Computed values

| compound | symmetry | case | theory | remark | result |
|---|---|---|---|---|---|
| amorphous SiO2 with 4.1 OH per nm² | - | C atom (in C7H6O; bonded to 3 C) of reacted benzaldehyde (inserted into a surface Si-O bond), coverage 0.69 per nm² | HSE06 ΔSCF on r2SCAN+rVV10 geometries | its lab check passed, but had no case like this; one small patch, and a learned potential made the glass; the surface is metastable, as it has a lower form; other products may be lower | EB(C 1s) (adsorbate-free surface E_vac = 0, calibrated to one experimental line) 290.32 eV |
| (Mg, F) co-doped rutile TiO2 with 1 Mg replacing Ti and 2 F replacing O in 16 formula units | - | minimum-energy configuration among those sampled, fully optimized, C2/m symmetry, axes as in undistorted rutile, ordered a ≤ b | PBEsol on r2SCAN+rVV10 geometries | not checked against measurements | average oxygen Born charge along a -2.92 e; mean oxygen dynamical effective charge along the b axis -2.92 e; avg. O Born effective charge (BEC, cc component) -3.66 e; average fluorine Born charge along a -1.69 e; mean fluorine dynamical effective charge along the b axis -1.69 e; avg. F Born effective charge (BEC, cc component) -1.56 e |
| clean (010) face of orthorhombic NiSi (Pnma, shortest axis b) | - | C atom (in C2F3O; bonded to 3 F and C) of reacted CF3COOH (split into OH (on Si) and C2F3O (on Ni and Si)), θ = 0.89 nm⁻² | RPBE ΔSCF on r2SCAN+rVV10 geometries | not checked against measurements; the thin slab distorts; the surface is metastable, as it has a lower form; other products may be lower | C 1s core-level shift relative to C bonded to 3 F and one C in gas-phase CF3COOH after adding the work function of the adsorbate-free surface -3.48 eV |
| elementary step SiH4* → SiH3* + H* over Co/Si-terminated CoSi(100) with 20.5 Co adatoms per nm² | - | slab cell with a surface area of 1.17 nm² | harmonic transition-state theory on r2SCAN+rVV10//rev-vdW-DF2 | the same calculation in rev-vdW-DF2 missed its lab check on clean surfaces' barriers; the energy of spin polarization is rev-vdW-DF2's; an adsorbed state may be short-lived; the barrier may be too low, as DFT didn't follow the whole path; the slab's lower magnetic state isn't used | log10 of the reverse reaction rate per site in s⁻¹ at unit coverages and 300 °C 1.5 |
| breakup of the free negative ion HfF2Cl⁻ into HfF2⁻ and Cl fragments | - | - | ωB97M-V//ωB97X-D3(BJ) | not checked against measurements | 0 K dissociation energy 5.49 eV |
| H-loss channel forming CHCl⁻ in DEA to gaseous CH2Cl | - | - | PBE0-D3(BJ)//ωB97X-D3(BJ) | not checked against measurements | Eth (thermochemical, 0 K) 3.15 eV |
| amorphous In-Ga oxide (In:Ga = 3:1) | - | O atom (bonded to 2 In and 1 Ga; 2.70 Å from the defect) at an O vacancy (charge 0; the missing O was bonded to 2 In and 2 Ga; nearest metals Ga at 1.8 Å, In at 1.9 Å, Ga at 2.2 Å, In at 2.7 Å and Ga at 3.3 Å) | DFT (r2SCAN) | not checked against measurements; a learned potential made the glass; it may ionize in a larger cell; with the core hole its sign may differ | initial-state oxygen 1s core-electron binding energy minus its mean value in the film without defects -0.05 eV; initial-state contribution to the O 1s binding energy shift, referenced to the same atom with no defect present 0.12 eV |
| hexagonal TaSi2 | P6_222, hexagonal | missing silicon atom | DFT (r2SCAN) | - | point-defect relaxation volume from a 243-site supercell calculation -1.2 Å^3; vacancy-to-nearest-Si distance 2.45 angstrom |
| gaseous IrCl3(NH2) | - | name: amidotrichloroiridium | ωB97X-D3(BJ) | - | highest chlorine atomic spin population (Hirshfeld) 0.16; net spin population on the amido moiety in the Hirshfeld scheme -0.07 |
| the gas-phase dissociation Rh(C5Me5)(CO) → Rh(CO) + C5Me5 | - | - | ωB97M-V//ωB97X-D3(BJ) | not checked against measurements; a ground state's spin is unsure | bond dissociation energy at 0 K 2.77 eV |
| pristine Mo(110) | - | reaction Ru(dmbd)(CO)3 → Ru(CO)3* + dmbd* (Ru(dmbd)(CO)3 = tricarbonyl(2,3-dimethylbutadiene)ruthenium), 10 Pa gas pressure, 1.12 nm² cell | transition-state theory on rev-vdW-DF2//r2SCAN+rVV10 | this method missed its lab check on sticking probabilities; from a constrained structure, not a true saddle; with estimated vibrations | Arrhenius parameter Ea for the rate constant from the adsorbed state at 250 °C 0.89 eV; log10 of the surface reaction rate constant relative to the adsorbed state, k in s⁻¹, T = 250 °C 4.3; decadic logarithm of the reverse reaction rate constant, k in s⁻¹, at 250 °C 0.1; log10 of the fraction of impinging molecules that react at 250 °C 0.0 |
| dissociative step AlH → Al + H with all species adsorbed on Al/Sc-terminated Al3Sc(111) | - | - | r2SCAN+rVV10//rev-vdW-DF2 | this method puts whole depositions too far uphill | energy change of the surface reaction, each species adsorbed on its own -0.28 eV |
| pair of neutral Zr and Ba atoms in vacuum | - | ΔE = E_pair − ΣE_atom, lowest electronic state identified | scalar-relativistic r2SCAN | not checked against measurements | V(r = 0.8 Å) 636.6 eV; V(r = 0.9 Å) 409.8 eV; V(r = 1 Å) 273.1 eV |
| indium zinc oxide (amorphous, 1 In per 3 Zn) | - | Zn atom (bonded to 4 O; 3.93 Å from the defect) (the higher in coupling of 2 such) at an O vacancy holding one H (charge +1; as H on metal; the missing O was bonded to 1 In and 3 Zn; nearest metals Zn at 1.9 Å, Zn at 1.9 Å, Zn at 2.5 Å, In at 2.7 Å and In at 3.3 Å) | HSE06 on r2SCAN geometries | such values missed their lab check; a learned potential made the glass; the structure isn't a minimum in HSE06 | C_Q(⁶⁷Zn) 19.6 MHz |
| clean Ge(100)-p(2×2) with buckled dimers vs. amorphous SiO2 with 4.1 OH/nm² | - | initial uptake of PH3 with no inhibitor, P_prec = 10 Pa | transition-state theory on optB88-vdW//r2SCAN+rVV10 (no better than guessing on published processes) | r2SCAN+rVV10 missed its lab check on sticking probabilities; first steps on ideal surfaces, not a film's selectivity; one patch of a glass that a learned potential made; the limits are for a further step that takes 1 s or no time; the slab has a lower form; this approach missed its lab check on selectivity; uptake on bare Ge may be too low | log10(uptake rate on bare Ge / uptake rate on SiO2) at 400 °C (lower bound) 9.2; log10(uptake rate on bare Ge / uptake rate on SiO2) at 500 °C (lower bound) 6.4; log10(uptake rate on bare Ge / uptake rate on SiO2) at 600 °C (lower bound) 4.2; upper limit of log10 selectivity (ratio of uptake rates) for bare Ge over SiO2 at 400 °C 19.2; upper limit of log10 selectivity (ratio of uptake rates) for bare Ge over SiO2 at 500 °C 16.8; upper limit of log10 selectivity (ratio of uptake rates) for bare Ge over SiO2 at 600 °C 15.0 |
| potassium adatom on free-standing monolayer hexagonal BN | - | - | hybrid DFT (HSE06) | such sites, shapes and spins missed their lab check | total magnetic moment (spin only) in charge state +1 0.0 Bohr magnetons; d_min(K–N) in charge state +1 3.06 angstrom; Bader net charge on potassium in charge state +1 0.94 e; total magnetic moment (spin only) in charge state 0 1 Bohr magnetons |